Simulation summary

In2Ga2STe3 in P3m1 | r2SCAN+D3(BJ) | hole mass (harmonic mean over directions): 0.221 m_e
K2HgGeSe4 in I-42m | DFT-LDA (remark: doubtful) | hole mass (harmonic mean over directions): 0.944 m_e
Na2LaYSe4 in P2/m | DFT (r2SCAN) | hole mass (harmonic mean over directions): 0.676 m_e
Ga2TeSe4 in I4/m, -1% strain applied along the [001] axis | GLLB-SC | hole mass (harmonic mean over directions): 1.138 m_e